Computed values

| formula | space group | functional | calculated direct gap E$_g$^dir [eV] | calculated E$_{gap}$ with SO coupling [eV] | calculated minimum direct band gap with spin-orbit coupling [eV] |
|---|---|---|---|---|---|
| yttrium indium selenide (YInSe$_3$) | R3m | HSE06 | 1.47 | 1.32 | 1.32 |